Computed values

Calculations on Ba$_2$CoZnO$_2$S$_2$ [P3m1, No. 156] with r2SCAN yield a direction-averaged hole mass m$_h$ (harmonic mean) of 2.800 m₀ and a largest local spin magnetic moment μ$_{spin}$ of 2.506 Bohr magnetons.
With r2SCAN+D3(BJ), we obtain for 1T-hafnium disulfide [P$\bar{3}$m1, No. 164] (+1% uniaxial strain along [0001]) a direction-averaged hole mass m$_h$ (harmonic mean) of 0.799 m₀, a strain energy per atom of 0.166 meV atom⁻¹ and a uniaxial stress σ (positive in tension) of 0.341 GPa.
With r2SCAN, we obtain for ScBi3Sb2Se9 [P3m1] a direction-averaged hole mass m$_h$ (harmonic mean) of 0.902 m₀.
Calculations on TlTaF$_6$ [R$\bar{3}$m, No. 166] with OFR2 yield a direction-averaged hole mass m$_h$ (harmonic mean) of 1.563 m₀.